DFT results

gaseous AcOH, name: acetic acid by ωB97X-D3(BJ) => zero-point energy correction 1.696 eV, minimum harmonic frequency ω_min 81 cm-1, harmonic wavenumber of the highest-frequency mode 3796 cm-1
gaseous SnH3(vinyl)⁺, doublet, rearranged, cation of: trihydrido(vinyl)tin by ωB97X-D3(BJ) => zero-point energy correction 1.801 eV
gaseous GeMe3(NHMe)⁺, doublet, cation of: trimethyl(methylamino)germane by ωB97X-D3(BJ) => zero-point energy correction 4.452 eV
gaseous BCl2(NMe2)⁺, doublet, cation of: dichloro(dimethylamino)borane by ωB97X-D3(BJ) => zero-point energy correction 2.412 eV
gaseous Ti(GeH3)Cl3⁺, doublet, rearranged, cation of: trichloro(germyl)titanium by ωB97X-D3(BJ) => zero-point energy correction 0.786 eV, minimum harmonic frequency ω_min 13 cm-1, harmonic wavenumber of the highest-frequency mode 2296 cm-1
gaseous Mo(cod)(CO)2⁻, doublet, anion of: dicarbonyl(1,5-cyclooctadiene)molybdenum by ωB97X-D3(BJ) => zero-point energy correction 5.369 eV
gaseous PF2⁻, singlet, anion of: phosphorus difluoride by ωB97X-D3(BJ) => zero-point energy correction 0.103 eV
gaseous Y(OH)3, name: trihydroxoyttrium by ωB97X-D3(BJ) => zero-point energy correction 1.012 eV, minimum harmonic frequency ω_min 71 cm-1, harmonic wavenumber of the highest-frequency mode 4013 cm-1
gaseous GeEtCl2⁺, singlet, cation of: dichloro(ethyl)germanium by ωB97X-D3(BJ) => zero-point energy correction 1.876 eV
gaseous Zr(MeCp)2(OMe), name: methoxobis(methylcyclopentadienyl)zirconium by ωB97X-D3(BJ) => zero-point energy correction 7.265 eV
gaseous Zn(CH2SiMe3)Cl, name: chloro(trimethylsilylmethyl)zinc by ωB97X-D3(BJ) => zero-point energy correction 3.796 eV
gaseous Zr(SiH3)(OMe)3, name: trimethoxo(silyl)zirconium by ωB97X-D3(BJ) => zero-point energy correction 4.055 eV
gaseous SiH2(iPr)⁺, singlet, cation of: dihydrido(isopropyl)silicon by ωB97X-D3(BJ) => zero-point energy correction 3.002 eV
gaseous TiCl3(NEtMe)⁺, doublet, cation of: trichloro(ethylmethylamido)titanium by ωB97X-D3(BJ) (remark: the ion is at best metastable) => zero-point energy correction 3.120 eV
gaseous MoOS2⁺, doublet, rearranged, cation of: oxodisulfidomolybdenum by ωB97X-D3(BJ) => zero-point energy correction 0.172 eV
gaseous Se(OH), name: hydroxoselenium by ωB97X-D3(BJ) => zero-point energy correction 0.353 eV